Relaxed structures from a DFT study of a Ga vacancy near the interface of SiO2 on GaN(1-100)

They can include metastable forms and reference structures, such as a clean host or a free molecule. Learned potentials proposed many of the starting structures, and made any amorphous part.

A periodic cell (Ga159H8N160O140Si70, charge -1), relaxed in HSE06:
537
Lattice="12.7344 10.3688 0 -12.7344 10.3688 0 -0.7418 0.9081 25.2844" pbc="T T T"
N -1.838 4.871 0.37
Ga -1.825 2.75 0.576
N 4.595 4.809 0.622
Ga 1.417 8.02 0.584
N -1.926 9.713 0.593
N 1.477 9.97 0.564
N -11.255 10.067 0.596
Ga 1.25 13.169 0.644
N -4.969 14.925 0.638
N 4.555 15.192 0.641
Ga -1.812 18.183 0.627
Ga 1.378 18.421 0.607
Ga 1.432 2.78 0.701
N -5.032 4.604 0.704
N 1.419 4.73 0.681
Ga 7.745 8.017 0.698
N 10.855 9.875 0.661
N 1.383 15.114 0.715
Ga -5.057 7.928 0.835
Ga -8.202 8.037 0.836
Ga 4.565 8.042 0.8
N -8.088 9.994 0.836
N 4.616 9.998 0.82
Ga -4.928 13.011 0.764
Ga -8.097 13.228 0.791
Ga 4.553 13.228 0.801
N -5.036 9.881 0.931
N 7.697 10.003 0.912
Ga 7.719 13.044 0.945
N -1.783 15.025 0.885
Ga -1.809 7.849 1.106
Ga -0.223 0.219 1.49
Ga -0.203 5.374 1.512
Ga -0.178 10.619 1.478
N -0.224 2.21 1.562
Ga -3.433 5.316 1.599
Ga 6.232 5.391 1.61
Ga 3.007 5.459 1.592
Ga -3.345 15.696 1.561
Ga -0.253 15.764 1.578
Ga 2.929 15.829 1.606
N -3.436 17.701 1.643
N -0.157 17.785 1.599
N -0.121 7.308 1.654
N 6.158 7.343 1.681
N 2.923 7.395 1.663
Ga -3.378 10.512 1.681
Ga -9.732 10.636 1.692
Ga 9.36 10.568 1.72
Ga 2.964 10.669 1.674
N -0.089 12.425 1.691
N -9.714 12.589 1.675
N 2.968 12.602 1.663
N 9.418 12.553 1.716
Ga 6.125 15.755 1.68
N 2.91 17.786 1.684
N -3.456 7.245 1.789
N -6.632 7.323 1.769
Ga -6.563 10.623 1.84
Ga 6.136 10.63 1.831
N -6.542 12.555 1.764
N 6.106 12.572 1.833
O -3.556 12.355 1.873
Ga -0.219 2.796 3.422
N -0.227 4.761 3.371
N 2.982 4.793 3.432
N -0.218 9.909 3.377
Ga -0.229 13.183 3.372
Ga -0.201 18.376 3.418
N -0.201 20.358 3.385
Ga -3.365 2.792 3.534
Ga 2.992 2.839 3.495
N -3.388 4.743 3.453
Ga -0.163 7.985 3.509
Ga 2.951 8.018 3.49
Ga 6.164 7.982 3.511
Ga 9.346 7.969 3.455
N -3.371 9.905 3.517
N 9.35 9.942 3.533
N -9.757 9.976 3.502
N 2.955 9.968 3.483
Ga -3.361 13.197 3.532
Ga 2.935 13.205 3.48
N -3.411 15.125 3.477
N -0.185 15.145 3.478
N 6.151 15.148 3.518
N -6.568 15.154 3.469
N 2.975 15.171 3.456
Ga 2.931 18.38 3.511
Ga -6.602 7.987 3.579
Ga -3.416 7.961 3.596
N -6.573 9.937 3.616
N 6.14 9.937 3.605
Ga -6.54 13.205 3.554
Ga 6.134 13.198 3.611
Ga 1.374 5.403 4.349
N -1.768 2.173 4.419
N 1.375 2.2 4.373
Ga -4.979 5.398 4.416
Ga -1.787 5.392 4.37
Ga 4.568 5.429 4.381
N -1.769 7.339 4.425
N 1.389 7.349 4.44
N 4.542 7.374 4.418
N 7.756 7.364 4.429
Ga -11.373 10.608 4.371
Ga -1.761 10.585 4.371
Ga 1.343 10.628 4.353
Ga 4.525 10.608 4.445
Ga 7.761 10.582 4.449
Ga 10.965 10.581 4.385
N -1.785 12.53 4.402
N -8.163 12.564 4.431
N 1.363 12.564 4.421
Ga -4.967 15.784 4.4
Ga -1.784 15.773 4.351
Ga 1.366 15.789 4.387
Ga 4.536 15.795 4.415
N -1.782 17.738 4.388
N 1.356 17.753 4.433
N -5.002 7.343 4.484
N -8.213 7.376 4.459
Ga -8.183 10.61 4.456
Ga -4.951 10.599 4.451
N -4.96 12.545 4.464
N 7.769 12.543 4.453
N 4.525 12.56 4.459
Ga -1.792 2.817 6.243
Ga 1.371 2.824 6.214
N -1.794 4.773 6.219
N 1.367 4.779 6.199
N 4.561 4.79 6.227
N -11.36 9.975 6.219
N -1.783 9.953 6.225
N 1.367 9.963 6.209
N 10.952 9.958 6.229
Ga -1.792 13.195 6.221
Ga 1.369 13.201 6.224
N -4.985 15.151 6.25
N -1.8 15.151 6.223
N 1.384 15.158 6.242
Ga -1.781 18.367 6.223
N -4.972 4.772 6.254
Ga -8.197 8.013 6.286
Ga -4.988 8.006 6.303
Ga -1.771 8.004 6.263
Ga 1.385 8.014 6.264
Ga 4.547 8.011 6.256
Ga 7.755 8.003 6.254
N -8.183 9.966 6.276
N -4.97 9.955 6.28
N 4.54 9.96 6.268
N 7.754 9.957 6.279
Ga -8.167 13.205 6.251
Ga -4.97 13.2 6.272
Ga 4.544 13.2 6.27
Ga 7.762 13.186 6.275
N 4.562 15.156 6.257
Ga 1.371 18.384 6.256
Ga 2.959 5.425 7.132
Ga -0.203 10.604 7.149
N -9.771 12.563 7.137
Ga -6.575 15.794 7.15
Ga -3.381 15.785 7.149
Ga -0.214 15.79 7.148
N -0.208 2.187 7.155
Ga -3.377 5.413 7.164
Ga -0.209 5.419 7.152
N -6.596 7.371 7.194
N -3.366 7.365 7.174
N -0.188 7.37 7.215
N 2.961 7.376 7.209
N 6.143 7.375 7.168
Ga -9.78 10.608 7.16
Ga -6.58 10.606 7.161
Ga -3.367 10.606 7.155
Ga 2.945 10.607 7.155
Ga 6.143 10.601 7.155
Ga 9.361 10.596 7.152
N -6.573 12.561 7.168
N -3.378 12.558 7.183
N -0.218 12.556 7.157
N 2.956 12.557 7.165
N 6.159 12.558 7.169
N 9.357 12.554 7.186
Ga 2.959 15.798 7.16
Ga 6.161 15.788 7.163
N -3.372 17.739 7.155
N -0.201 17.746 7.205
N 2.95 17.754 7.221
Ga -0.204 20.967 7.153
Ga -0.221 2.834 8.977
N -3.38 4.782 9.007
N -0.219 4.791 8.996
N 2.953 4.793 8.97
Ga -6.595 8.016 9.021
Ga -3.362 8.016 8.998
Ga 6.139 8.016 8.999
N -9.775 9.973 8.992
N -6.588 9.966 8.988
N -3.381 9.97 8.991
N -0.204 9.963 8.989
N 2.955 9.968 8.99
N 6.141 9.966 8.983
N 9.351 9.972 8.988
Ga -9.77 13.205 8.96
Ga -6.572 13.21 8.989
Ga -3.391 13.204 9.013
Ga -0.224 13.205 8.973
Ga 2.964 13.204 8.974
Ga 6.163 13.206 8.992
Ga 9.342 13.2 9.021
N -6.575 15.162 8.992
N -3.386 15.154 8.998
N -0.216 15.161 8.996
N 2.964 15.161 8.992
N 6.171 15.159 9.004
Ga -3.366 18.384 8.977
Ga -0.181 18.385 9.047
N -0.203 20.335 8.989
Ga -0.175 8.017 9.061
Ga 2.959 8.024 9.057
Ga 2.956 18.396 9.064
N -1.799 2.202 9.938
N 1.372 2.182 9.857
Ga -4.967 5.406 9.938
Ga 4.553 5.442 9.873
Ga 1.372 5.455 9.908
N -4.969 7.36 9.869
N 7.761 7.362 9.853
Ga -11.354 10.584 9.928
Ga -8.182 10.597 9.907
Ga -4.995 10.627 9.871
Ga -1.787 10.612 9.902
Ga 1.379 10.583 9.93
Ga 4.549 10.594 9.904
Ga 7.735 10.624 9.866
Ga 10.945 10.61 9.898
N 1.368 12.547 9.862
N -8.17 12.557 9.868
N -4.996 12.582 9.948
N -1.802 12.57 9.935
N 4.569 12.553 9.876
Ga -4.973 15.777 9.919
Ga -1.803 15.784 9.933
Ga 1.373 15.823 9.905
Ga 4.561 15.809 9.886
N -1.783 17.739 9.94
Ga -1.802 5.413 9.951
N -8.186 7.392 9.993
N -1.777 7.367 9.956
N 4.549 7.392 9.983
N 7.74 12.581 9.953
N 1.404 7.4 10.084
N 1.399 17.77 10.077
Ga 1.372 2.877 11.632
Ga -4.962 8.043 11.648
Ga 7.77 8.042 11.632
Ga 1.377 13.243 11.634
N 1.358 4.84 11.721
N 4.553 4.809 11.677
N -8.202 9.964 11.729
N -5.013 9.987 11.672
N -1.786 9.96 11.719
N 4.532 9.962 11.727
N 7.72 9.985 11.667
N 10.948 9.96 11.714
Ga -8.186 13.222 11.663
Ga 4.555 13.216 11.67
N 1.366 15.205 11.714
N 4.564 15.173 11.688
Ga -1.795 2.851 11.773
N -4.95 4.779 11.799
N -1.829 4.8 11.805
Ga -8.158 8.029 11.849
Ga -1.775 8.013 11.772
Ga 4.575 8.028 11.842
N -11.346 9.938 11.75
N 1.383 9.937 11.757
Ga -5.024 13.208 11.805
Ga -1.796 13.224 11.764
Ga 7.713 13.205 11.812
N -4.959 15.149 11.778
N -1.824 15.171 11.783
Ga -1.775 18.382 11.754
Ga 1.412 8.018 12.012
Ga 1.413 18.387 11.998
N -9.792 12.606 12.514
N 2.949 12.596 12.518
N -0.167 2.151 12.611
N -6.481 7.34 12.614
N 6.251 7.339 12.602
N -3.412 7.431 12.647
Ga -3.408 10.592 12.586
Ga 9.326 10.584 12.581
N -3.399 12.524 12.63
N -0.168 12.527 12.608
N 9.338 12.518 12.636
Ga -6.591 15.752 12.639
N -3.413 17.8 12.626
Ga 2.982 5.419 12.658
Ga 6.135 10.55 12.66
Ga -9.776 10.624 12.711
Ga -6.601 10.555 12.663
Ga -0.204 10.559 12.682
Ga 2.959 10.617 12.712
N -6.646 12.517 12.725
N 6.094 12.512 12.731
Ga -0.214 15.749 12.727
Ga 2.983 15.777 12.656
Ga 6.147 15.751 12.655
Ga -0.202 20.92 12.676
Ga -3.396 5.45 12.799
Ga -0.216 5.372 12.753
Ga -3.395 15.821 12.757
N -0.241 7.331 12.908
N -0.239 17.702 12.882
N 3.106 7.378 13.109
N 3.104 17.737 13.099
H -3.364 12.804 13.61
H 9.366 12.785 13.62
Si 0.029 2.758 14.243
O 2.863 4.454 14.156
Si 6.382 7.97 14.244
O -6.633 9.547 14.186
O 6.107 9.54 14.181
O -3.566 9.781 14.182
O 9.169 9.774 14.176
H -9.86 10.297 14.193
H 2.882 10.278 14.194
Si -9.854 13.239 14.155
Si 0.033 13.157 14.231
Si 2.89 13.225 14.159
O -0.16 14.739 14.233
O -6.771 14.789 14.167
O 2.885 14.809 14.154
O 5.976 14.782 14.182
Si -3.508 18.55 14.234
O -0.224 19.992 14.248
O -0.208 4.335 14.25
Si -6.357 7.978 14.255
Si -3.513 8.19 14.25
O -0.242 9.634 14.26
Si -6.997 13.221 14.324
Si 5.752 13.213 14.332
Si -0.586 8.095 14.504
O -3.279 15.382 14.512
Si -0.574 18.453 14.484
O -3.313 5.065 14.58
O 1.5 2.304 14.78
O -8.479 12.729 14.808
O 1.495 12.667 14.768
O 4.27 12.717 14.817
O -7.521 7.096 14.947
O 5.22 7.09 14.941
Si 3.647 7.5 14.888
O -4.901 7.618 14.891
O 7.84 7.601 14.868
O -2.126 7.764 14.934
Si 3.634 17.854 14.87
O -2.115 18.123 14.903
O -1.135 12.389 15.039
O -1.076 1.913 15.064
O -6.109 12.561 15.463
O 6.675 12.562 15.453
O 0.175 7.419 15.748
O -9.068 8.924 15.656
O 3.714 8.931 15.695
O 0.191 17.772 15.72
O 2.861 6.472 15.848
O 2.863 16.816 15.83
Si -3.4 4.738 16.146
Si -3.408 15.168 16.093
O -2.414 3.527 16.533
O -4.873 4.221 16.54
O -4.859 14.581 16.452
Si -1.392 2.317 16.591
Si -1.38 12.798 16.579
O -2.347 14.062 16.622
Si 7.245 13.145 16.842
Si -5.477 13.16 16.816
O -4.46 11.968 17.105
O -3.235 16.443 17.06
O -3.057 5.876 17.235
O 8.248 11.962 17.201
O 0.052 13.188 17.197
O -0.018 2.791 17.273
Si -8.854 9.18 17.257
Si 3.919 9.183 17.3
Si 0.107 17.96 17.339
Si 0.12 7.628 17.363
O -1.944 11.533 17.404
Si 2.787 6.439 17.478
O 10.76 11.455 17.451
Si 2.793 16.796 17.458
O 0.461 9.19 17.573
O -9.948 10.315 17.627
O 0.408 19.532 17.571
O 2.837 10.334 17.66
O 1.241 6.604 17.926
O -9.117 7.732 17.944
O 1.249 16.958 17.905
O 3.611 7.739 17.976
O -7.453 9.634 17.953
O 5.303 9.624 18.037
O -6.399 13.43 18.095
O 6.242 13.366 18.069
O 3.451 15.497 18.148
O -1.262 17.651 18.099
O 3.427 5.126 18.155
O -1.246 7.374 18.163
Si -3.369 11.539 18.166
Si 9.36 11.567 18.258
Si -11.298 10.006 18.469
Si 1.474 10.043 18.481
Si -2.677 16.973 18.475
Si -2.601 6.611 18.584
O -3.72 10.085 18.682
Si 0.445 12.94 18.741
Si 0.421 2.537 18.804
O 8.992 10.163 18.872
O -3.822 7.57 19.015
O -11.946 11.357 19.024
O 0.807 11.396 18.992
O 1.657 3.476 19.068
O 1.683 13.856 19.06
O -3.745 18.002 19.106
Si 3.109 4.035 19.319
O -3.338 12.644 19.343
O -8.589 13.181 19.322
Si 3.111 14.453 19.348
O 9.45 12.751 19.365
Si -7.101 9.877 19.542
Si -7.006 12.954 19.505
Si 5.747 12.968 19.544
O 4.17 13.258 19.483
Si 5.641 9.866 19.634
O -2.457 15.851 19.619
Si -4.178 8.961 19.72
O 1.855 9.106 19.717
O -6.667 11.409 19.744
O -0.774 13.406 19.664
O 1.857 19.408 19.666
O -0.742 3.001 19.804
Si 8.576 8.982 19.868
O 6.021 11.419 19.851
O -2.291 5.761 19.951
O -5.779 9.025 19.988
O 6.96 9.022 20.08
Si -2.102 12.857 20.374
Si -2.115 2.523 20.484
O -8.407 9.624 20.479
O 4.332 9.555 20.562
O 6.48 13.817 20.721
O 3.122 4.663 20.797
Si -9.795 8.836 20.829
O -1.709 11.347 20.806
O -6.44 13.734 20.798
O 3.047 15.147 20.79
O 3.311 7.216 20.863
Si 2.932 8.767 20.852
O 3.38 17.68 20.946
O -3.237 9.156 21.048
O 10.858 11.407 21.025
O -4.651 15.621 21.003
Si -3.029 15.513 21.108
O -4.566 5.433 21.178
O 9.448 9.187 21.223
Si -2.958 5.254 21.34
O 5.461 5.794 21.26
O 5.451 16.157 21.256
O -2.594 13.963 21.43
O -2.567 3.689 21.52
Si 3.865 5.877 21.524
Si 6.712 15.181 21.549
Si -1.928 9.97 21.582
Si -6.067 15.112 21.555
Si 3.853 16.293 21.55
O -0.631 8.991 21.677
O -0.641 19.469 21.737
Si -2.002 20.362 21.811
O -10.645 9.233 22.127
O 2.071 9.05 22.187
O -2.466 16.517 22.219
O -2.406 6.065 22.708
Si 0.578 9.25 22.773
Si 0.605 19.736 22.774
O 3.452 5.801 23.096
O -2.208 10.499 23.085
O 0.334 10.827 23.102
O -12.375 10.957 23.093
O 3.415 16.178 23.112
O -5.983 14.991 23.176
O 6.752 15.031 23.165
O 10.578 10.477 23.332
O -4.629 10.417 23.842
O 8.23 11.043 23.842
O 2.648 11.241 23.82
Si -2.81 16.839 23.807
O -4.479 17.076 23.779
O -4.549 6.658 23.924
O -7.268 11.014 23.902
O 5.441 11.072 23.887
O -10.066 11.306 23.864
Si -2.97 6.658 24.115
O -7.159 6.751 24.1
O 5.643 6.761 24.116
O 0.39 8.382 24.132
O 0.577 18.883 24.132
Si 1.111 11.631 24.247
Si -5.745 16.239 24.198
Si -5.876 5.832 24.264
Si -3.122 10.069 24.269
Si 9.757 11.402 24.321
Si -11.604 11.696 24.269
O -2.361 18.33 24.29
O -2.648 2.612 24.371
O 0.836 2.894 24.365
Si 4.062 6.593 24.361
O 0.808 13.18 24.359
Si 3.991 16.973 24.386
O -9.246 8.102 24.541
O 3.48 8.065 24.53
O -2.757 8.335 24.454
H 6.963 8.754 24.465
Si -5.796 11.32 24.547
Si -8.649 11.649 24.517
Si 4.038 11.66 24.497
O -8.505 13.238 24.548
O 4.093 13.252 24.545
H -5.805 8.493 24.646
Si 6.871 11.533 24.551
O -5.379 12.848 24.609
O 6.966 13.108 24.659
N -2.334 15.568 24.772
H 0.699 5.965 24.998
H 0.563 16.363 25.04
